PW6B95-D3(BJ)//ωB97X-D3(BJ) gives the gas-phase abstraction Ru(CH2CHCHCH2)(PhEt) + CH3 → Ru(cyclo[C(CH2CH2)CHCHCHCHCH])(CH2CHCHCH2) + CH4 (PhEt: ethylbenzene) (remark: the same calculation in ωB97M-V missed its lab check on transition metals' reaction enthalpies) an enthalpy of reaction at 298 K of -20.8 kJ/mol.

PBE0-D3(BJ)//ωB97X-D3(BJ) predicts that the gas-phase reaction SiCl3(CH2CH2CH3) + Si(OH)(CH3)(OSiH3)2 → Si(CH3)(OSiH3)2(OSiCl2(CH2CH2CH3)) + HCl (second reactant: a molecular model of a silanol beside a methyl; surface modeled: a low-k organosilicate) (remark: not checked against measurements) has an enthalpy of reaction at 298 K of -41.7 kJ/mol.

CCSD(T)//PBE0-D3(BJ) predicts that the gas-phase reaction ZnHMe → Zn + CH4 (remark: not checked against measurements) has a reaction enthalpy at 298 K of -27.0 kJ/mol.

RPBE//PBE0-D3(BJ) predicts that the gas-phase reaction Cu(P(CH3)3)(acac) → Cu(acac) + P(CH3)3 (acac: acetylacetonate) (remark: not checked against measurements) has a reaction enthalpy at 298 K of 155.0 kJ/mol.

ωB97M-V//PBE0-D3(BJ) predicts that the gas-phase reaction Pb(NMe2)2 → PbH(NMe2) + MeN=CH2 (remark: not checked against measurements) has a reaction enthalpy at 298 K of 102.2 kJ/mol, a ΔG_r at 298 K and 1 bar of 53 kJ/mol, a ΔG_r at 500 K and 1 bar of 17 kJ/mol and a ΔG_r at 700 K and 1 bar of -19 kJ/mol.

rev-vdW-DF2//PBE0-D3(BJ) predicts that the gas-phase reaction Ru(C6H6)(tmm) → Ru(tmm) + C6H6 (tmm: trimethylenemethane) (remark: not checked against measurements) has a reaction enthalpy at 298 K of 297.5 kJ/mol.

PBE0-D3(BJ)//ωB97X-D3(BJ) predicts that the bimolecular gas-phase exchange NbCl₅ + BH₃ → NbHCl₄ + BH₂Cl (remark: not checked against measurements) has an enthalpy of reaction at 298 K of 0.2 kJ/mol.

PW6B95-D3(BJ)//ωB97X-D3(BJ) gives the gas-phase reaction Al(CH3CH(CH3)O)(CH3)2 + Si(NH2)(OSiH3)3 → Al(NHSi(OSiH3)3)(CH3)2 + CH3CH(CH3)OH (second reactant: a molecular model of an amino group on oxide; surface modeled: silicon oxynitride) (remark: not checked against measurements; the pair has a much lower bound form, so the molecule may stay on the site instead; the new group bends back onto the metal, which a surface may not allow) an enthalpy of reaction at 298 K of 21.1 kJ/mol.

CCSD(T)//ωB97X-D3(BJ) gives the gas-phase reaction MoOCl4 + Si(NH2)(OSiH3)3 → MoO(NH2)Cl3 + SiCl(OSiH3)3 (second reactant: a molecular model of an amino group on oxide; surface modeled: silicon oxynitride) (remark: not checked against measurements) an enthalpy of reaction at 298 K of -20.1 kJ/mol.

PBE0-D3(BJ)//ωB97X-D3(BJ) (ωB97X-V for some structures) predicts that the gas-phase reaction MoOF4 + Si(OH)(NH2)3 → MoO(OSi(NH2)3)F3 + HF (second reactant: a molecular model of a silanol on nitride; surface modeled: silicon nitride) (remark: not checked against measurements; the new group bends back onto the metal, which a surface may not allow) has an enthalpy of reaction at 298 K of -45.4 kJ/mol.

CCSD(T)//ωB97X-D3(BJ) gives the gas-phase ligand exchange CuCl + Al(C2H5)3 → Cu(C2H5) + Al(C2H5)2Cl (remark: not checked against measurements) an enthalpy of reaction at 298 K of -37.9 kJ/mol.

ωB97M(2)//PBE0-D3(BJ) gives the gas-phase reaction Hf(OtBu)4 + NH3 → Hf(NH2)(OtBu)3 + tBuOH (remark: not checked against measurements) a reaction enthalpy at 298 K of 81.0 kJ/mol.

PBE0-D3(BJ) gives the gas-phase reaction Hdmap → CH3C(CH2)OH + HN(CH3)2 (Hdmap: 1-dimethylamino-2-propanol) (remark: not checked against measurements) a reaction enthalpy at 298 K of 67.8 kJ/mol and a reaction entropy change, ΔS_r, at 298 K and 1 bar of 180 J/(mol K).

CCSD(T)//PBE0-D3(BJ) predicts that the gas-phase reaction BiH2(NiPr2) → BiH3 + iPrN=CMe2 (remark: not checked against measurements) has a reaction enthalpy at 298 K of 35.9 kJ/mol.

optB88-vdW//PBE0-D3(BJ) gives the gas-phase reaction Al(CH3)I2 → Al(CH3)I + I (remark: not checked against measurements) a reaction enthalpy at 298 K of 319.7 kJ/mol.

ωB97M-V//PBE0-D3(BJ) predicts that the gas-phase reaction Zr(OtBu)4 + H2O → Zr(OH)(OtBu)3 + tBuOH (remark: not checked against measurements) has a reaction enthalpy at 298 K of 14.8 kJ/mol, a ΔG_r at 298 K and 1 bar of 7 kJ/mol, a ΔG_r at 500 K and 1 bar of -1 kJ/mol and a ΔG_r at 700 K and 1 bar of -9 kJ/mol.

r2SCAN+rVV10//PBE0-D3(BJ) gives the gas-phase reaction TiCl4 → TiCl3 + Cl a reaction enthalpy at 298 K of 406.1 kJ/mol.

ωB97M(2)//PBE0-D3(BJ) gives the gas-phase reaction Al(dmap)(CH3)2 → Al(dmap) + C2H6 (dmap: 1-dimethylamino-2-propoxide) (remark: not checked against measurements) a reaction enthalpy at 298 K of 163.9 kJ/mol.

CCSD(T)//PBE0-D3(BJ) predicts that the gas-phase reaction cyclo[CH2CH2CH2CH2CH2CH2CHCH] → cyclo[CH2CH2CH2CH2CH2CHCHCH] + H (remark: not checked against measurements; the program warned about an electronic state) has a reaction enthalpy at 298 K of 351.7 kJ/mol.

PBE0-D3(BJ)//ωB97X-D3(BJ) predicts that the bimolecular gas-phase exchange MoO₂Cl₂ + Al(CH₃)₃ → MoO₂(CH₃)Cl + Al(CH₃)₂Cl (remark: not checked against measurements) has an enthalpy of reaction at 298 K of -51.8 kJ/mol.

r2SCAN-D4//ωB97X-D3(BJ) predicts that the reaction RhCl(PF₃)₂(g) + SiH₂Cl₂(g) → Rh(SiHCl₂)(PF₃)₂(g) + HCl(g) (remark: not checked against measurements) has an enthalpy of reaction at 298 K of 26.5 kJ/mol.

r2SCAN+rVV10//PBE0-D3(BJ) gives the gas-phase reaction CH3C(CH2)NH2 → CH2CCH2 + NH3 (remark: not checked against measurements) a reaction enthalpy at 298 K of 136.7 kJ/mol.

PBE0-D3(BJ)//ωB97X-D3(BJ) gives the gas-phase oxidative addition PtCl2(CO)2 + CH3OH → PtH(CH3O)Cl2(CO)2 (remark: the same calculation in ωB97M-V missed its lab check on transition metals' reaction enthalpies) an enthalpy of reaction at 298 K of 184.3 kJ/mol.

PW6B95-D3(BJ)//ωB97X-D3(BJ) predicts that the gas-phase abstraction RuOF4 + SiH3 → RuOF3 + SiH3F (remark: the same calculation in ωB97M-V missed its lab check on transition metals' reaction enthalpies) has an enthalpy of reaction at 298 K of -346.0 kJ/mol.

optB88-vdW//PBE0-D3(BJ) gives the gas-phase reaction C6H6 → cyclo[CCHCHCHCHCH] + H a reaction enthalpy at 298 K of 460.9 kJ/mol.

ωB97M-V//PBE0-D3(BJ) gives the gas-phase reaction Nb(CH3)3Cl2 → Nb(CH3)Cl2 + C2H6 (remark: not checked against measurements) a reaction enthalpy at 298 K of 69.7 kJ/mol.

rev-vdW-DF2//PBE0-D3(BJ) predicts that the gas-phase reaction CH3OH → CH3 + OH has a reaction enthalpy at 298 K of 395.2 kJ/mol.

ωB97M(2)//PBE0-D3(BJ) predicts that the gas-phase reaction SiH3(NMe2) + NH3 → SiH2(NH2)(NMe2) + H2 has a reaction enthalpy at 298 K of -53.4 kJ/mol.

PW6B95-D3(BJ)//ωB97X-D3(BJ) gives the gas-phase abstraction Ru(PhEt)(chd) + H → Ru(cyclo[C(CHCH3)CHCHCHCHCH])(chd) + H2 (PhEt: ethylbenzene, chd: 1,3-cyclohexadiene) (remark: the same calculation in ωB97M-V missed its lab check on transition metals' reaction enthalpies) an enthalpy of reaction at 298 K of -66.3 kJ/mol.

RPBE//PBE0-D3(BJ) predicts that the gas-phase reaction MoO2 → MoO + O (remark: not checked against measurements) has a reaction enthalpy at 298 K of 658.4 kJ/mol.

ωB97M-V//PBE0-D3(BJ) gives the gas-phase reaction Co(acac)(cod) + NH3 → Co(NH2)(cod) + Hacac (acac: acetylacetonato, cod: 1,5-cyclooctadiene) (remark: not checked against measurements; a ground state's spin is unsure) a reaction enthalpy at 298 K of 146.6 kJ/mol, a ΔG_r at 298 K and 1 bar of 132 kJ/mol, a ΔG_r at 500 K and 1 bar of 120 kJ/mol and a ΔG_r at 700 K and 1 bar of 108 kJ/mol.

ωB97M-V//ωB97X-D3(BJ) predicts that the bimolecular gas-phase exchange RhCl₃ + Si₂H₆ → RhHCl₂ + SiH₃SiH₂Cl (remark: not checked against measurements; a ground state's spin is unsure) has an enthalpy of reaction at 298 K of -108.9 kJ/mol, a molar Gibbs energy change on reaction at 100 °C and a pressure of 1 bar of -120.9 kJ/mol, a molar Gibbs energy change on reaction at 200 °C and a pressure of 1 bar of -124.0 kJ/mol, a molar Gibbs energy change on reaction at 300 °C and a pressure of 1 bar of -127.2 kJ/mol and a molar Gibbs energy change on reaction at 400 °C and a pressure of 1 bar of -130.4 kJ/mol.